Compound  Theory  Average segregation energy per defect [eV]  EGB [J/m2]
(21-30) GB in Ru interstitially doped with O at positions 1 and 2  r²SCAN (on a learned potential's structure, mesh ang: 32)  -2.03  -0.18